Simulation summary

[HSE06 hybrid DFT] cubic W3Ru in Pm-3n, No. 223, vanadium atom occupying a W lattice site, 1 out of 24: substitutional energy = -0.81 eV
[DFT (PBEsol)] ordered Cs0.6Rb0.4I, slab cut parallel to the (100) plane, ~8 Å thick ({211} of the parent cubic lattice), outermost Cs replaced by Tl: conduction band minimum below the vacuum level = 3.30 eV